| Crystal | Space group | Case | Functional | Lattice constant a [Å] | Lattice constant c [Å] | Density [g/cm³] | Mean distance to the nearest neighbour [Å] | Shortest distance from Zr to its first shell of neighbours [Å] | Longest distance from Zr to its first shell of neighbours [Å] |
|---|---|---|---|---|---|---|---|---|---|
| Hf3ZrSn2 | P-4m2 | -0.5% biaxial strain in the (001) plane | r2SCAN | 4.124 | 7.882 | 10.70 | 2.916 | 2.916 | 3.020 |